Simulation summary

formula  symmetry  system  functional  remark  result
Y5Bi4Te  I4/m, No. 87  -  HSE06 hybrid DFT  doubtful  density of states within about 0.4 eV of the Fermi level 0.250 states/eV per atom
Sr2ZrAlO6  Fm-3m, No. 225  v_Sr[0] defect, 30-atom simulation cell  HSE06 hybrid DFT  -  density of states within about 0.4 eV of the Fermi level 0.444 states/eV per atom
LaYS2  R-3m, No. 166  v_S[0] defect, 28-atom simulation cell  r2SCAN meta-GGA  -  density of states within about 0.4 eV of the Fermi level 0.499 states/eV per atom
Sb5Se8  F-43m  -  optB86b-vdW  -  density of states within about 0.4 eV of the Fermi level 0.225 states/eV per atom
Hf4TaSe10  P-3m1, No. 164  Cl_Se defect (site 1 of 5), 1 in every 40 substituted  r2SCAN meta-GGA  -  density of states within about 0.4 eV of the Fermi level 0.247 states/eV per atom
Ti5Se8  C2/m, No. 12  -  r2SCAN meta-GGA  -  density of states within about 0.4 eV of the Fermi level 0.656 states/eV per atom
TiMnFeAl  F-43m  -  MS2  -  density of states within about 0.4 eV of the Fermi level 0.838 states/eV per atom; spin polarisation near the Fermi level -92.92 %; largest spin moment on one atom 2.617 μB
In8N5P3  Pm, No. 6  Ga_In defect (site 5 of 8), 1 in every 16 substituted  r2SCAN meta-GGA  -  density of states within about 0.4 eV of the Fermi level 0.068 states/eV per atom
FePt2Ni9  P4/mmm, No. 123  Ag_Pt defect, 1 in every 8 substituted  r²SCAN+rVV10  -  density of states within about 0.4 eV of the Fermi level 0.877 states/eV per atom; spin polarisation near the Fermi level -65.10 %; net spin moment of the cell 42.34 μB; largest spin moment on one atom 3.194 μB
Ti2PtPdGa2  P-6m2  Hg substituting for Ga (next to 3 Pd, 2 Pt and 6 Ti), 12.5% Hg  SCAN+rVV10  -  density of states within about 0.4 eV of the Fermi level 0.603 states/eV per atom
V4CrMn3  P4/mmm, No. 123  Mo_Cr defect, 1 in every 4 substituted  BEEF-vdW  doubtful: the average over energy may be far from the value at the Fermi level itself, and can even change the other way  density of states within about 0.4 eV of the Fermi level 0.609 states/eV per atom
zirconium disilicide  C2/c, No. 15  W_Zr defect, 1 in every 10 substituted  r2SCAN meta-GGA  -  density of states within about 0.4 eV of the Fermi level 0.316 states/eV per atom